Computed values

formula  system  theory  remark  initial-state Bader charge of Ge (no core hole) [e]
Ge(100)-p(2×2) (clean, buckled dimers)  Ge atom (in Cl2Ge; bonded to 2 Cl, and to Ge of the surface) of reacted GeCl4 (split into Cl2Ge (on Ge) and 2 × Cl (on Ge)), θ = 0.78 nm⁻²  r2SCAN on r2SCAN+rVV10 geometries  other products may be lower  0.77